Calculated properties

amorphous Ga-Zn-O with Ga:Zn = 1:2, O atom (of a hydroxyl; neighbours Zn at 2.00 Å (which has 5 O), Zn at 2.03 Å (4 O); H at 0.974 Å; 0.97 Å from the defect) at interstitial H (charge -1; as a hydroxyl; nearest metals Zn at 2.4 Å, Zn at 2.4 Å, Zn at 2.7 Å, Zn at 2.9 Å and Ga at 3.3 Å) by r2SCAN ΔSCF (remark: a learned potential made the glass; metals trap two of the electrons, and in HSE06 such forms are almost never as stable as charge +1; includes a lasting rearrangement of the glass; without the cell's charged background, about 0.2 eV higher per unit of positive charge) → core-electron binding energy shift ΔCEBE of O 1s from the O mean in the defect-free film 0.25 eV
clean W(110), band of the Si-C stretch of CH3 bonded to Si (one mode per cell) at the reacting site after the step SiMe3(NMe2) → SiMe3* + NMe2*, cell area 1.1 nm² by r2SCAN+rVV10 (remark: such values missed their lab check in r2SCAN+rVV10; the product may have lower forms) → harmonic frequency ω 656 cm⁻¹
α-cristobalite SiO₂(101) with 4.9 × 10¹⁴ F atoms per cm², ligand transfer F* + B(OCH3)3 → OCH3* + BF(OCH3)2, which hands OCH3 to a top Si atom (originally bonded to 3 O and 1 F), 1.63 nm² surface cell by r2SCAN+rVV10 (remark: not checked against measurements) → reactant adsorption energy before reaction (negative means binding) -0.42 eV, ΔE (separated reactants → separated products) 0.11 eV, energy change from the separated reactants to the products as adsorbed, desorption not included -0.33 eV, energy to desorb the gaseous product 0.44 eV
bilayer of GaSe-type GaInS2 (S-In-Ga-S from the bottom) on HfSe2 in AbC AccA stacking, atomic planes listed from the bottom, A/B/C for anions, layers strained to share one in-plane unit cell by rev-vdW-DF2 (remark: not checked against measurements) → electrostatic potential step Δφ across the slab (vacuum above minus below) 310.8 mV, interlayer C-mode frequency (rigid-layer approximation) 14.4 cm⁻¹, rigid-layer compressional mode frequency 28.7 cm⁻¹
clean Ir(111), C atom (bonded to 3 H and N; one of 6 alike) of intact adsorbed ZrCp(NMe2)3, at a coverage of 0.98/nm² by RPBE ΔSCF on r2SCAN+rVV10 geometries (remark: not checked against measurements; at best metastable, as a reacted form is lower) → C 1s XPS chemical shift vs. C bonded to 3 H and N in gas-phase CpZr[N(CH3)2]3 (adsorbate-free surface work function added) -0.15 eV
AuAl₂ (gold dialuminide) (Fm-3m), free-standing 0.85 nm thick (110) film, 4-layer slab at 300 K, current in the [001] direction by PBEsol + non-self-consistent spin-orbit coupling on rescaled r2SCAN geometries (remark: not checked against measurements) → G_ball/W (ΔE_F = -0.2 eV) 5.77 G₀/nm, G_ball/W (ΔE_F = -0.1 eV) 5.81 G₀/nm, G_ball/W (ΔE_F = +0.1 eV) 7.23 G₀/nm, G_ball/W (ΔE_F = +0.2 eV) 7.14 G₀/nm
AlAs (F-43m) at 6.25% Si occupancy of the Al site (1.4×10²¹ Si atoms per cm³), neutral dopants in a periodic supercell, undoped r2SCAN lattice parameters, without SOC by TASK on r2SCAN geometries (remark: not checked against measurements) → v_doped/v_undoped (band velocity at the Fermi surface, supercell folding corrected) 0.87, band-unfolding weight on the Fermi surface 70 %, Si-projected weight of the band at E_F 18 %, pre-doping band weight on the replaced atom at E_F 3.8 %
wurtzite AlN (P63mc), O on N's site next to Zr on Al's site, charge +1, spin 1/2, about Cs symmetry, nucleus: Al with 4 N at 1.88 to 1.90 Å, 3.28 Å from the atom with the most spin, mean of 2 alike by r2SCAN on HSE06 geometries → ²⁷Al nuclear quadrupole coupling constant (NQCC) -1.30 MHz, ∫(ρ↑ − ρ↓) dV over the atom's Voronoi cell 0.007 electrons
ZrO₂ (zirconium(IV) oxide) (P4₂/nmc), tetragonal polymorph, stretched along [100] under uniaxial stress by RPBE → true stress σ at a tensile strain of 1% 1.63 GPa
a-InGaZnO (In:Ga:Zn = 2:1:2), Ga atom (bonded to 5 O at 1.83 to 2.09 Å), sample 7, generated by quenching, no defect introduced by HSE06 on r2SCAN geometries (remark: such values missed their lab check; a learned potential made the glass) → C_Q(⁷¹Ga) -19.4 MHz
HfZrO₄ (hafnium zirconate) (Pc), nearest-neighbor Al_Zr–W_Hf pair, polar orthorhombic phase, Hf and Zr in alternate (001) planes, charge -1, spin 1, about C1 symmetry, nucleus: O with 1 W at 2.05 Å, 1 Al at 2.08 Å, 1 Zr at 2.11 Å and 1 Hf at 2.24 Å, 2.05 Å from the atom with the most spin by HSE → smallest-magnitude principal value of the ¹⁷O hyperfine tensor -0.19 MHz, intermediate-magnitude principal value of the ¹⁷O hyperfine tensor -2.76 MHz, largest-magnitude principal value of the ¹⁷O hyperfine tensor 6.27 MHz, core spin-polarisation contribution to A_iso(¹⁷O) 1.27 MHz
one vanadium atom on free-standing monolayer 1H-MoSe₂ with oxygen in place of one selenium of the upper face, adsorption from the upper side, 81 sheet atoms per supercell by r2SCAN+rVV10 → ε_HOMO relative to E_vac on the atom's side -4.22 eV, energy of the lowest unoccupied state referenced to the atom-side vacuum level -3.94 eV
4H-carborundum, nearest-neighbor B_Si–Cl_C pair, 4H polytype, charge +1, spin 1/2, on the hexagonal site of C and the quasi-cubic site of Si, about C1 symmetry, nucleus: Si with 4 C at 1.89 to 1.90 Å and 1 Si at 2.64 Å, 2.64 Å from the atom with the most spin by HSE → ∫(ρ↑ − ρ↓) dV over the atom's Voronoi cell 0.053 electrons, local s-channel spin population (PAW-sphere projection) 0.003 electrons, atomic p spin population ρ_p (PAW sphere) 0.002 electrons, integrated d spin density inside the atomic PAW sphere 0.013 electrons
gaseous Fe(acac)3, name: tris(acetylacetonato)iron by B2GP-PLYP-D3(BJ)//ωB97X-D3(BJ) (remark: this method's mean absolute error is over its lab check's limit) → AEA 1.93 eV
amorphous In-Ga-Zn oxide (In:Ga:Zn = 2:1:3), In atom (bonded to 6 O; 3.95 Å from the defect) at an O vacancy holding one H (charge +1; as H on metal; the missing O was bonded to 2 In and 2 Zn; nearest metals Zn at 2.0 Å, In at 2.1 Å, In at 2.4 Å, Zn at 2.5 Å and Zn at 3.5 Å) by LAK on r2SCAN geometries (remark: such values missed their lab check, which had only other elements; a learned potential made the glass) → ¹¹⁵In C_Q 144 MHz
O_i near the a-Al₂O₃/bixbyite In₂O₃(001) interface, 2.7 Å into the amorphous Al2O3 from interface 2, bonded to 1 Al + 1 In + 1 O at charge +2, bonded to 2 Al + 2 In at charge -2, Fermi level at the VBM of bixbyite In2O3, against O2 molecules by HISS (remark: one site in one model; not checked against measurements) → formation energy for a defect charge of 0 0.70 eV
gaseous NbF5, name: niobium pentafluoride by binary-encounter-Bethe (BEB) theory on G0W0 levels//ωB97X-D3(BJ) (remark: not checked against measurements) → electron-impact total ionization cross section (TICS) at 500 eV 5.91 Å², electron-impact total ionization cross section (TICS) at 1000 eV 3.78 Å²
non-crystalline InGaZnO₄, Zn atom (with a share of the trapped electrons; neighbours O at 2.08, 2.08, 2.08 and 2.30 Å; nearest metal Zn at 2.53 Å; 1.79 Å from the defect) at an O vacancy with one H 3.5 Å away (charge -1; as H on metal; the missing O was bonded to 3 In and 1 Zn; the metals nearest to the vacant site are Zn at 1.5 Å, Zn at 1.7 Å, Zn at 1.8 Å, Zn at 2.4 Å and Zn at 3.2 Å) by r²SCAN (remark: such values missed their lab check; a learned potential made the glass; metals trap two of the electrons, and in HSE06 such forms are almost never as stable as charge +1; includes a lasting rearrangement of the glass) → C_Q (e²qQ/h) of ⁶⁷Zn 13.7 MHz, asymmetry η_Q of the quadrupole coupling tensor 0.32
rock-salt magnesium monoxide, Sn_Mg, spin-polarized, total moment 1 μB at charge state +1 and 0 μB at charge state 0 by HISS + one-dimensional multiphonon theory with HSE06 coupling (remark: one charge is never the lowest (negative U); from an extrapolated curve; such values missed their lab check badly, and real capture can be far faster) → σ_n(T = 300 K) for direct multiphonon capture of an electron at a defect of charge +1 1.6e-14 cm²
HfSiO4 (I41/amd), B on Si's site next to P on Si's site, charge +1, spin 1/2, about Cs symmetry, nucleus: O with 1 B at 1.62 Å and 2 Hf at 2.32 to 2.36 Å, with the most spin by HSE → ¹⁷O isotropic hyperfine coupling constant -54.3 MHz, ¹⁷O dipolar hyperfine coupling T (A∥ = a_iso + 2T) -129 MHz, C_Q(¹⁷O) -13.5 MHz, asymmetry of the EFG tensor 0.46, ∫(ρ↑ − ρ↓) dV over the atom's Voronoi cell 0.864 electrons, local s-channel spin population (PAW-sphere projection) 0.013 electrons
m-hafnium(IV) oxide, Feᵢ, spin-polarized, total moment 4 μB at charge state +2 and 3 μB at charge state +1 by DD-r2SCAN → ε(+/2+) − E_v 4.09 eV, E_c − ε(+/2+) 2.49 eV
Ni2Si (Pnma), Zn on Si's site by optB86b-vdW on r2SCAN geometries (remark: not checked against measurements) → dissolution energy of Zn with elemental bulk Zn and Si as reference states 0.76 eV
one CH₄ molecule on free-standing graphene with a hexavacancy formed by removing one six-membered ring by r2SCAN+rVV10 (remark: r2SCAN+rVV10 missed its lab check on the few such cases measured; one such state, which may not be the lowest) → dissociative chemisorption energy with respect to the gas-phase reference -8.18 eV
glassy MgSiO₃, reaction Si-O + H2 → Si-H + H-O of one molecule with one Si-O bond, at a 1.63 Å scissile bond chosen as representative, where the attacked silicon has 4 O ligands and the leaving oxygen binds 1 Si and 2 Mg at 117° and 125° to the bond by transition-state theory on r2SCAN+rVV10 (remark: not checked against measurements; a learned potential made the glass; other bonds change too; the search is unsure in glasses with a metal; the highest of 3 saddles; rough, as the saddle's unstable mode wasn't resolved; a higher saddle may lie on the way; no tunnelling or back reaction) → log10 of the number of reactions per bond per second at 400 °C when equilibrated with the gas at 1 bar -12.9, log10 of the number of reactions per bond per second at 900 °C when equilibrated with the gas at 1 bar -4.6